First-principles data

Q: What does DFT-PBEsol give for SnMgO2 [P21/m] (-1.5% biaxial strain in the (001) plane, other dimensions held)?
A: The hole mass (harmonic mean over directions) is 1.171 m_e, the energy relative to the unstrained cell is 2.349 meV/atom and the mean in-plane stress, positive in tension is -1.349 GPa.